Computed values

HSEsol run on trigonal BaIrSiO6 [P312, no. 149] finished: magnetic moment = 0.33 μB/atom
rSCAN run on Mn2SeTe [Pmmn] (remark: not the ground state) finished: magnetic moment = 2.49 μB/atom